Simulation summary

Task: estimate the r²SCAN result for AlC4Ti3 (Pm-3m).
Answer: heat of formation -0.55 eV per atom

Q: What does r²SCAN give for As2MoSi4Zr2 (I4/mmm)?
A: The heat of formation is -0.57 eV per atom.

Task: estimate the r²SCAN result for Bi2Cu2Nb3 (P4/mmm).
Answer: heat of formation 0.07 eV per atom

Task: estimate the r²SCAN result for NiPd3 (I4/mmm).
Answer: heat of formation 0.02 eV per atom

Task: estimate the HSE06+D3 result for ThS2 (P63/mmc).
Answer: heat of formation -1.77 eV per atom
As measured, ThS2 (Pnma) has a formation enthalpy of -626.3 kJ/mol (298 K).

Task: estimate the r2SCAN+rVV10 result for ordered CsI0.1Cl0.9 (P4/mmm).
Answer: heat of formation -2.28 eV per atom

Q: What does r²SCAN give for Tb15PdP14 (I4/m)?
A: The heat of formation is -1.79 eV per atom.

Task: estimate the r²SCAN result for YbB6 (Pm-3m).
Answer: heat of formation -0.49 eV per atom

Q: What does r²SCAN give for GeTeZr (P4/nmm)?
A: The heat of formation is -0.89 eV per atom.

Task: estimate the r²SCAN result for Al4Ge3O12 (C2/m).
Answer: heat of formation -2.59 eV per atom

Q: What does HSE give for S3SiZn (P-1)?
A: The heat of formation is -0.78 eV per atom.

Q: What does r²SCAN give for Ti7O13 (C2/m)?
A: The heat of formation is -3.28 eV per atom.
As measured, Ti7O13 (P-1) has a formation enthalpy of -6178 kJ/mol (298 K).

Task: estimate the r2SCAN+rVV10 result for Ba2Cu19Li9 (P-3m1).
Answer: heat of formation 0.02 eV per atom

Task: estimate the r²SCAN result for Al4NaNb4O24Sr7 (P-43m).
Answer: heat of formation -3.17 eV per atom

Task: estimate the r²SCAN result for C3NaO6Zr6 (P-31m).
Answer: heat of formation -2.37 eV per atom

Q: What does r²SCAN give for CuAlSi2As4 (I-4)?
A: The heat of formation is -0.24 eV per atom.